Calculated properties

Crystal & System & Functional & Remark & Result \\
\hline
amorphous In-Ga-Zn-O (In:Ga:Zn = 4:2:3) & O atom (bonded to 2 In and 1 Ga; 2.46 Å from the defect) at an O vacancy (charge +2; the missing O was bonded to 1 In, 2 Ga and 1 Zn; nearest metals In at 2.2 Å, Ga at 2.2 Å, Ga at 2.4 Å, Zn at 3.1 Å and Ga at 3.2 Å) & DFT (r2SCAN) & such values missed their lab check; a learned potential made the glass; the structure isn't a minimum in HSE06 & ¹⁷O quadrupolar coupling constant C_Q 5.68 MHz; asymmetry η$_{Q}$ of the quadrupole coupling tensor 0.38 \\
amorphous InGaZnO4 & O atom (bonded to 3 In and 1 Ga; 3.26 Å from the defect) at interstitial H (charge +1; as a hydroxyl; nearest metals Zn at 2.5 Å, Zn at 2.5 Å, In at 2.6 Å, In at 2.8 Å and In at 3.1 Å) & LAK on r2SCAN geometries & such values missed their lab check; a learned potential made the glass; includes a lasting rearrangement of the glass & ¹⁷O quadrupolar coupling constant C_Q 2.64 MHz \\
amorphous In-Ga-Zn-O (In:Ga:Zn = 4:1:1) & O atom (bonded to 3 In and 1 Zn; 3.33 Å from the defect) at an O vacancy (charge 0; the missing O was bonded to 4 In; nearest metals In at 1.7 Å, In at 1.9 Å, In at 2.4 Å, In at 2.7 Å and In at 3.5 Å) & HSE06 on r2SCAN geometries & such values missed their lab check; a learned potential made the glass; the sign means little, as η is near 1 & ¹⁷O quadrupolar coupling constant C_Q 1.59 MHz \\
amorphous In-Ga-Zn oxide (In:Ga:Zn = 10:1:1) & O atom (bonded to 4 In; 3.20 Å from the defect) at an O vacancy holding one H (charge +1; as H on metal; the missing O was bonded to 4 In; nearest metals In at 2.2 Å, In at 2.2 Å, In at 2.3 Å, In at 2.3 Å and In at 3.4 Å) & HSE06 on r2SCAN geometries & such values missed their lab check; a learned potential made the glass & ¹⁷O quadrupolar coupling constant C_Q 1.99 MHz \\